Calculated properties

* Br⁻ binding to [Bi(H2O)8]³⁺ in water to give [BiBr(H2O)7]²⁺ and H2O: ωB97M-V/SMD//B3LYP-D4 with no outer waters (remark: this method missed its lab check; the method's mean absolute error on like measurements is 9.3 log units) log₁₀ K_bind (25 °C) 8.7, standard Gibbs free energy of reaction at 25 °C -49.7 kJ mol⁻¹
* O vacancy with added 2 F near the interface of SiO2 on the polar faces of 4H-SiC, depth 0.7 Å in a-SiO2 from interface 2, on C-face 4H-SiC (000-1): HISS (remark: one site in one model; the defect moves or rebonds away from this site; its depth differs with its charge; not checked against measurements) E_bind(2 F) referenced to free atoms, positive for binding, q = -2 for both initial and final states 10.78 eV
* dissociation SiH2Cl2* → SiH2Cl* + Cl* on the mixed Ru/Si-terminated RuSi(110) surface (CsCl structure) precovered with 6.2 CO per nm², A = 0.97 nm²: optB88-vdW//rev-vdW-DF2 (remark: the same calculation in rev-vdW-DF2 missed its lab check on clean surfaces' barriers; the surface itself rearranges) Ea,rev (from separately adsorbed products) 1.03 eV
* slab model of the antipolar orthorhombic Pbca HfO2 (010) surface (free-standing, 6 cation layers), O exchanged for NH on both surfaces at 2 per 50 Å² each, indexed to lattice parameters 10.0, 5.2 and 5.0 Å: r2SCAN+rVV10 (remark: not checked against measurements) surface formation energy (mean of both faces, relative to the crystal and free NH3 and H2O at 0 K) 2.78 J/m², total energy referenced to the monoclinic (P21/c) bulk crystal and isolated NH3 and H2O at T = 0 K 751.1 meV per cation, bulk energy of the parent phase with respect to monoclinic P21/c bulk 24.0 meV per cation
* clean AlN(10-10) surface, reaction GeH4(g) → GeH3* + H* (dissociative adsorption; GeH3 goes to the N atom and H to the Al atom) at two bonded surface atoms (bare Al and bare N), surface supercell of 1.23 nm²: r2SCAN+rVV10 d_Ge-N (new bond, final state) 1.85 Å, d_H-Al (new bond, final state) 1.61 Å
* NiSi(010) (clean surface, Pnma indexing, b = shortest axis), S atom (bonded to 4 F, and to 2 Si of the surface) of intact adsorbed SF4, surface coverage 0.89 nm⁻²: RPBE ΔSCF on r2SCAN+rVV10 geometries (remark: not checked against measurements; the thin slab distorts; the surface is metastable, as it has a lower form; at best metastable, as a reacted form is lower) XPS chemical shift of S 2p3/2 vs. S bonded to 4 F in SF4(g) (adsorbate-free surface work function added) -5.69 eV
* TiTaN2 [I41/amd, No. 141], interstitial O (O_{i}), H2O and H2 partial pressures of 1 bar each, compound formation neglected: PBEsol on rescaled r2SCAN geometries (remark: not checked against measurements; the real crystal is probably full of vacancies, unlike this ideal one) log10 of the equilibrium concentration of dissolved O in atoms per host atom at 100 °C -54.8, log10 of the equilibrium concentration of dissolved O in atoms per host atom at 400 °C -31.5, log10 of the equilibrium concentration of dissolved O in atoms per host atom at 800 °C -20.6
* Ni30Al45N25 (amorphous), generated by melt quenching: DFT (PBEsol) (remark: its elements have begun to separate, so it may depend on the cell's size; not fully relaxed; a learned potential made the glass) total DOS per atom at the Fermi energy 0.32 states/(eV atom)
* amorphous In-Ga oxide (In:Ga = 1:5), In atom (bonded to 6 O; 3.98 Å from the defect) at an O vacancy with two H 4.0 and 5.8 Å away (charge +2; as one H on metal and a hydroxyl; the missing O was bonded to 3 Ga; the metals nearest to the vacant site are Ga at 2.1 Å, Ga at 2.2 Å, Ga at 2.6 Å, Ga at 2.8 Å and Ga at 3.0 Å): HSE06 on r2SCAN geometries (remark: such values missed their lab check, which had only other elements; a learned potential made the glass; includes a lasting rearrangement of the glass; the sign means little, as η is near 1) quadrupole coupling constant C_Q of ¹¹⁵In -173 MHz
* h-BN, pair made of a N-on-B antisite defect and Mg at the B position (NB–MgB), at the measured lattice, charge 0, spin 1/2, about C1 symmetry, nucleus: N with 1 N at 1.31 Å, 1 B at 1.44 Å and 1 Mg at 1.94 Å, 1.31 Å from the atom with the most spin: DD-PBE0 on HSE06 geometries ¹⁴N isotropic hyperfine coupling constant 6.51 MHz, dipolar hyperfine coupling T of ¹⁴N (A∥ = A_iso + 2T) 11.3 MHz, atomic spin population (Voronoi partitioning) 0.208 electrons
* ZrF4 (β polymorph), (-111) surface, ligand transfer F* + SiCl2(CH3)2 → Cl* + SiFCl(CH3)2, which hands Cl to a top Zr atom (originally bonded to 6 F), cell area 1.80 nm²: HSE06-D3(BJ)//r2SCAN+rVV10 (remark: not checked against measurements) pre-reaction adsorption energy, negative for a bound state -0.70 eV, reaction energy ΔE = E(separated products) − E(separated reactants) -0.18 eV, energy of the adsorbed products relative to the separated reactants, before desorption -0.70 eV, reaction energy of the product desorption step 0.52 eV
* complex of one oxygen vacancy and 2 hydrogen atoms near the interface of Al2O3 on GaN(0001), 2.7 Å into amorphous Al2O3 from interface 1 (Ga face, (0001), of GaN): HISS (remark: one site in one model; includes a wider rearrangement of the stack; a lower structure may be missing; the passivant doesn't stay bonded at the defect; not checked against measurements) E_bind (positive = bound) referenced to 2 H atoms in vacuum, EF = EV of GaN 6.66 eV
* the reaction H2O* → OH* + H* on Ru(10-15) precovered with 0.6 cymene per nm², 1.69 nm² cell, cymene: p-cymene: optB88-vdW//rev-vdW-DF2 (remark: not checked against measurements; the search may have missed a lower arrangement of the layer) ΔrE for separately adsorbed species -0.87 eV
* gallium vacancy in the vicinity of the interface between a pseudomorphic Al0.5Ga0.5N layer and GaN(0001), 6.2 Å inside GaN from its Ga-polar (0001) interface with Al0.5Ga0.5N (interface 1), bonded to 4 N: HISS (remark: one site in one model; the same calculation in HSE06 missed its lab check) (0/-1) charge transition level above the VBM of GaN 1.80 eV, (-1/-2) charge transition level above the VBM of GaN 2.27 eV, (-2/-3) charge transition level above the VBM of GaN 2.70 eV
* TiAl [P4/mmm, No. 123], He diffusing interstitially, along the slowest direction, in the (001) plane: PBEsol + harmonic transition-state theory on rescaled r2SCAN geometries and vibrations (remark: not checked against measurements; run without spin, though r2SCAN would give the crystal moments; most of the impurity would be trapped at vacancies, so a measured diffusivity would be lower) log₁₀[D(100 °C)/(m² s⁻¹)] -10.1, log₁₀[D(400 °C)/(m² s⁻¹)] -8.5, log₁₀[D(800 °C)/(m² s⁻¹)] -7.7, activation energy for diffusion from the Arrhenius slope at 400 °C 0.27 eV, log10 D0 (D0 in m²/s, T = 400 °C) -6.4
* ordered Hf0.5Zr0.5O2 [Pc, No. 7], pair made of Ti at the Hf position and F at the O position (TiHf–FO), polar orthorhombic phase, alternating Hf/Zr (001) layers, charge state +1, O site coordinated by 2 Hf (2.04–2.13 Å) and 1 Zr (2.17 Å): r2SCAN meta-GGA Bader charge of one O atom 5.0 Å from the defect center -1.33 e